DFT results

A Pd substitutional on Ga (Pd_Ga) in monoclinic Ga₂O₃ (octahedrally coordinated Ga site, q = +1, defect density 1e20 cm⁻³, without phonon-carrier scattering, orientation-averaged) was studied in r2SCAN + T-matrix and Boltzmann transport (remark: this method missed its lab check on dopants that give free carriers; the defect's scattering is probably a little low), where its lattice thermal conductivity at 300 K with defect scattering from force-constant changes only equals 17.7 W m-1 K-1. RuCp2 adsorbed on bare α-Al2O3(1-102) (intact molecule, surface coverage 0.82 nm^-2) was studied in ωB97M-V//r2SCAN+rVV10 (remark: not checked against measurements), where its ΔE_ads (negative means binding) equals -0.89 eV. Within DFT-HSE06, the Li–Ti complex (Li_Al–Ti_Al) in wurtzite AlN (P6₃mc, No. 186) (charge +1, spin 1, about C1 symmetry, nucleus: Al with 4 N at 1.87 to 1.89 Å, 1.89 Å from the atom with the most spin) (remark: the ground state is unsure; the isotropic part lacks core polarization) is found to have a smallest-magnitude principal value of the ²⁷Al hyperfine tensor of -13.0 MHz, a principal ²⁷Al hyperfine coupling of second-largest magnitude of -15.1 MHz and a largest-magnitude principal component of A(²⁷Al) of -15.6 MHz. Within r2SCAN-D4/SMD//B3LYP-D4, the silicon nitride wet-etch step in which aqueous F⁻ with NH₄⁺ breaks the Si-N bond of the model cluster Si(NHSiH₃)F₂-NHSiH₃ (associative reaction path, 1 M etchant as a preformed complex, 3 added explicit waters) (remark: this method missed its lab check; a lower path may exist; ωB97M-V's Si-N barriers are far below those from measured etch rates) is found to have a largest free energy barrier at 25 °C measured from the reactants or any preceding minimum of 54.2 kJ/mol and a common logarithm of the transition-state theory (TST) rate per bond per second with 1 molar pre-associated etchant at 25 °C of 3.3. Within optB86b-vdW on r2SCAN geometries, a Li interstitial (Liᵢ) in IrO₂ (P4₂/mnm, No. 136) (remark: not checked against measurements) is found to have a Li defect formation energy (reference: elemental bulk Li) of -1.29 eV. Within DFT-r2SCAN, a C substitutional on La (C_La) in hexagonal La₂O₃ (P-3m1, No. 164) (charge +1, at a 4-fold site of O, 4-fold site of O and a 4-fold site of O, C1 symmetry, local vibrational mode: the highest of 6) (remark: the structure may be metastable in r2SCAN) is found to have a KE(defect C)/KE(mode) of 0.75, a fractional contribution to the mode's kinetic energy from the larger contributor of 2 oxygen atoms 1.30 Å from the defect's carbon of 0.14, a fractional contribution to the mode's kinetic energy from the smaller contributor of 2 oxygen atoms 1.30 Å from the defect's carbon of 0.10 and a vibration angle of the defect's C atom with respect to the c-axis of 90 deg. a bilayer of GaSe-type GaInS2 (S-In-Ga-S from the bottom) on PtSe2 in AbC BaaB stacking (stacking sequence read from the bottom up, capital letters denote anions, lattice-matched by strain) was studied in rev-vdW-DF2 with spin-orbit coupling (remark: not checked against measurements), where its computed band gap E_g equals 0.96 eV. Within rev-vdW-DF2//r2SCAN+rVV10, the reaction Ge-H* + TiCl4 → Ge-Cl* + TiHCl3 (ligand's swap with surface hydrogen) on Ge(100)-(2×1)-H with singly H-terminated dimer atoms (1.28 nm² supercell) (remark: not checked against measurements) is found to have an activation energy with respect to the adsorbed reactant of 1.01 eV, a ΔE_TS with reactants at infinite separation as reference of 0.66 eV, a reverse barrier from the adsorbed products of 0.05 eV and a maximum uphill energy along the full pathway through desorption, from any state to any later one of 1.45 eV. Within r2SCAN ΔSCF on r2SCAN+rVV10 geometries, a Mo atom (bonded to 6 F, and to As of the surface) of intact adsorbed MoF6 on clean (110)-oriented GaAs surface (adsorbed at an areal density of 0.74/nm²) (remark: not checked against measurements; less sure, as electrons probably drifted into a level that the hole pulls down; functionals disagree widely; less sure for a transition metal in a compound) is found to have a ΔBE(Mo 3d5/2) vs. gas-phase MoF₆ (reference Mo bonded to 6 F) of -6.04 eV and an electronic relaxation part of the molybdenum 3d5/2 XPS shift, referenced to Mo attached to 6 F in MoF₆ vapour of -4.44 eV. Cr on Mg's site in MgO (Fm-3m) (net spin 2 μB at charge +2 and 3 μB at charge +1) was studied in HISS (remark: the carrier changes its orbital on the way; from an extrapolated curve; such barriers missed their lab check, and real ones can be far lower), where its classical hole-capture energy barrier from the crossing of the configuration-coordinate curves, initial charge +1 equals 0.06 eV. Within HISS, the O interstitial near the Al₂O₃/4H-SiC(0001) interface (0.4 Å into the amorphous Al2O3 from interface 2, the C face, (000-1), of 4H-SiC against Al2O3, bonded to 1 C + 2 Si at charge +2, bonded to 1 Al + 1 C at charge -2) (remark: one site in one model; one charge is only metastable; the same calculation in HSE06 missed its lab check) is found to have an E_t − E_v (+1/0), 4H-SiC of -0.38 eV. Within ωB97M-V/SMD//B3LYP-D4, Si–O bond rupture in the Si(NH₂)₂(OH)-OSiH₃ cluster model of silicon oxynitride on reaction with H2O in aqueous medium (3 further explicit waters, in pure water, a second alternative to the lowest path found, associative path) (remark: this method missed its lab check) is found to have a largest free energy barrier at 25 °C measured from the reactants or any preceding minimum of 66.9 kJ/mol. CH₂C(a) → CH₂(a) + C(a) on a tetragonal MoSi₂(112) slab terminated by Si was studied in rev-vdW-DF2 (remark: this method missed its lab check; the surface itself rearranges; the saddle has no imaginary mode on a rigid slab), where its intrinsic activation energy of the surface step, from the adsorbed reactant equals 1.35 eV. Within HSE06+rVV10 on r2SCAN+rVV10 geometries, isolated Zr atom on a suspended pristine InSe monolayer (remark: not checked against measurements; may not be converged; a trap on the path costs more to leave; the highest hop lies on one face, not in the crossing; this method shows no barrier at that structure) is found to have a through-plane migration barrier across the sheet from the landing site of -0.05 eV. Within DFT-r2SCAN, rs-AlN doped with 12.5 cat.% Mg and compensated by V_N on 4.17% of the N sites (σ = 0, single SQS configuration, Al₄₂Mg₆N₄₆) (remark: not checked against measurements) is found to have a unit-cell edge length a of 4.086 Å. Within LAK on r2SCAN geometries, an In atom (bonded to 7 O; 3.98 Å from the defect) at an O vacancy holding one H (charge -1; as H on metal; the missing O was bonded to 2 In and 2 Zn; nearest metals Zn at 1.9 Å, In at 2.2 Å, In at 2.3 Å, Zn at 2.3 Å and Zn at 3.0 Å) in amorphous multicomponent oxide with In, Ga and Zn cations in a mole ratio of 3:1:1 (remark: such values missed their lab check, which had only other elements; a learned potential made the glass; it may ionize in a larger cell; metals trap two of the electrons, and in HSE06 such forms are almost never as stable as charge +1; the sign means little, as η is near 1) is found to have a ¹¹⁵In quadrupolar coupling constant C_Q of -142 MHz. the reaction Cu(CH3)* + H* → Cu* + CH4* on Al/Cu-terminated η2-CuAl(001) (axes b < c < a) was studied in harmonic transition-state theory on rev-vdW-DF2 (remark: this method missed its lab check on barriers; a lower minimum lies just before the saddle), where its base-10 logarithm of the per-site forward rate constant in s⁻¹ at 200 °C and unit coverages equals 1.8, its base-10 logarithm of the per-site forward rate constant in s⁻¹ at 300 °C and unit coverages equals 3.9 and its base-10 logarithm of the per-site forward rate constant in s⁻¹ at 400 °C and unit coverages equals 5.4. the reaction Rh(EtCp)(cod)* + O* → Rh(cyclo[CH2CH2CHCHCH2CHCHCH])(EtCp)* + OH* on Rh(111) precovered with 7.6 O per nm² (1.57 nm² cell, cod: 1,5-cyclooctadiene) was studied in rev-vdW-DF2 (remark: this method missed its lab check on clean surfaces' barriers; includes a transfer of charge that depends on the cell, and is probably overstated; the layer has a lower arrangement that the search missed; the layer rearranges into a higher form than its reference, and a lower one may exist; the search may have missed a lower arrangement of the layer), where its barrier height from the separately adsorbed reactants equals 0.82 eV. Within rev-vdW-DF2//r2SCAN+rVV10, the reaction Y(SCH3)3* + 3 H* (on O) → Y vacancy holding 3 H + Y(SCH3)3(g) at a top Y atom (originally bonded to 5 O) on clean bixbyite Y₂O₃(111) (1.94 nm² supercell) (remark: not checked against measurements; a state may be metastable) is found to have a desorption energy of the volatile etch product of 6.58 eV. the aqueous oxidation of the Ge-Ge bond of Ge(GeH3)2(OH)-GeH3 (a cluster model of germanium) by H2O2 with HF (3 further explicit waters, etchant at 1 mol/L, its parts already together, multistep oxidation) was studied in r2SCAN-D4/SMD//B3LYP-D4 (remark: this method missed its lab check; the change with temperature is unreliable; ωB97M-V's barriers for Ge and SiGe are far above those from measured etch rates), where its common logarithm of the transition-state theory (TST) rate per bond per second with 1 molar pre-associated etchant at 80 °C equals -3.0. Within PBE0-D3(BJ)/SMD//B3LYP-D4 with no outer waters, the aqueous equilibrium [SiO(OH)3]⁻ + C9H7NO ⇌ [Si(C9H6NO)(OH)4]⁻ (ligand, in any protonation state: 8-hydroxyquinolinate) (remark: not checked against measurements, and ωB97M-V/SMD's mean absolute error on binding constants is 9.3 log units) is found to have a log10(K_eq) at T = 25 °C of -4.5. A Cr substitutional on Zn (Cr_Zn) in B4 ZnO (charge state +1, 3 unpaired electrons, free-carrier scattering neglected, directionally averaged) was studied in PBEsol (partly with r2SCAN force constants) + T-matrix and Boltzmann transport (remark: the same calculation in r2SCAN missed its lab check on dopants that give free carriers; the defect's scattering is probably a little low; leaves out scattering by the defect's spin or reorientation; the force constants are rough; sensitive to a small gap between the defect's levels), where its lattice thermal conductivity at 300 K for a defect concentration of 1 × 10¹⁷ cm⁻³ equals 46.3 W m-1 K-1, its phonon thermal conductivity at 300 K and a defect density of 1 × 10¹⁸ cm⁻³ equals 46.0 W m-1 K-1, its lattice thermal conductivity at 300 K for a defect concentration of 1 × 10¹⁹ cm⁻³ equals 42.7 W m-1 K-1, its k_ph (300 K, defect conc. 1e20 cm⁻³) equals 28.8 W m-1 K-1 and its κ_ph (T = 300 K, n_def = 1 × 10²¹ cm⁻³) equals 11.1 W m-1 K-1. Within RPBE on r2SCAN geometries, tin in place of an ruthenium atom in amorphous Ru₅₀Zr₅₀ (mean of the per-site values) (remark: not checked against measurements; a learned potential made the glass; some hops differ from the host atom's; sites were chosen for an easy hop of the host's atom) is found to have a binding energy of the solute–V_Ru pair at neighbouring sites (positive = bound) of 0.11 eV. Within rev-vdW-DF2, the loss of one Br atom from adsorbed SiH₂Br₂ to the Mo(321) surface, leaving SiH₂Br* and Br* (remark: not checked against measurements) is found to have a surface reaction energy ΔE, each adsorbate in its own cell of -3.30 eV.